DFT results

We ran r2SCAN meta-GGA on Ta7Se2S (Cm) and found that its density ρ is 12.67 g/cm3, its decomposition energy (negative if stable) is 48 meV per atom, its cohesion energy is 6.87 eV/atom and its density of states at the Fermi energy is 0.45 per eV per atom. We ran r2SCAN meta-GGA on Fe6RhPd3 (C2/m) and found that its density ρ is 9.42 g/cm3, its decomposition energy (negative if stable) is 56 meV per atom, its cohesion energy is 4.66 eV/atom and its density of states at the Fermi energy is 0.47 per eV per atom. When weberite-type La3TaO7 is calculated with r²SCAN+rVV10, the net spin moment is 0.00 μB per atom. We ran r2SCAN meta-GGA on BaSrSF2 (P3m1) and found that its V/N is 22.8 Å^3/atom. When BaMgPF (P4/nmm) is calculated with HSE06 hybrid DFT, the calculated direct band gap is 2.46 eV and the density ρ is 3.96 g/cm3. We ran band alignment in G0W0 (on r²SCAN's bands) on a PbFCl-type lead fluoroiodide(100) slab (atoms: as cut, against: water) and found that its ionization energy (G0W0) is 6.75 eV, its EA (G0W0) is 3.32 eV, its G0W0 driving force for photocatalytic hydrogen evolution at pH 7 is 0.70 eV, its O₂/H₂O redox energy at pH 7 relative to the G0W0 quasiparticle VBM is 1.50 eV and its limiting overpotential available for photocatalytic splitting of neutral water from G_0W_0 band edges is 0.70 eV. We ran r2SCAN meta-GGA on the (101) surface of Ca4Ta2O9 (P21/c) and found that its VBM depth below vacuum is 6.06 eV. When Li2SrO2 (P-3m1) is calculated with r²SCAN+rVV10, the incompressibility is 86 GPa.